Q: What does rev-vdW-DF2 give for MgSiO₃ (magnesium metasilicate) (Pmma, orthorhombic)?
A: The m_h* (harmonic average over directions) is 2.063 m_0 and the energy per atom referenced to the Cmcm structure is -104.6 meV/atom.